1. monoclinic Be24HfMn (space group No. 12), neutral hafnium-on-beryllium antisite (Hf_Be) (site 6 of 10), 26-atom cell: r²SCAN mean density of states in a window of roughly ±0.4 eV centred on E_F 0.181 states/eV per atom, spin polarisation near the Fermi level 0.47 %, total spin magnetic moment of the cell 2.286 μ_B, largest atomic spin magnetic moment 2.673 μ_B
2. NiAs-type vanadium phosphide (space group No. 194): PBEsol mean density of states in a window of roughly ±0.4 eV centred on E_F 0.619 states/eV per atom
3. cubic ordered Sr0.5Ca0.5Cd (space group No. 225): revPBE mean density of states in a window of roughly ±0.4 eV centred on E_F 0.754 states/eV per atom, mixing enthalpy with respect to Pm-3m SrCd and Pm-3m CaCd 9.879 meV/atom
4. orthorhombic HfTiN (space group No. 31), neutral interstitial nitrogen (N_i), 24-atom cell: r²SCAN mean density of states in a window of roughly ±0.4 eV centred on E_F 0.452 states/eV per atom
5. alpha-Sn (space group Fd-3m), neutral Cu interstitial, 32-atom cell: PBE+U mean density of states in a window of roughly ±0.4 eV centred on E_F 0.153 states/eV per atom
6. hexagonal NiFe2Co (space group No. 187): PBEsol mean density of states in a window of roughly ±0.4 eV centred on E_F 1.271 states/eV per atom, spin polarisation near the Fermi level -39.12 %, largest atomic spin magnetic moment 2.374 μ_B
7. cubic BeCo (space group No. 221): PBEsol mean density of states in a window of roughly ±0.4 eV centred on E_F 0.974 states/eV per atom, spin polarisation near the Fermi level -39.13 %, largest atomic spin magnetic moment 0.405 μ_B
8. trigonal Nb6CN2 (space group No. 164), neutral interstitial carbon (C_i), 36-atom cell: PBE mean density of states in a window of roughly ±0.4 eV centred on E_F 0.419 states/eV per atom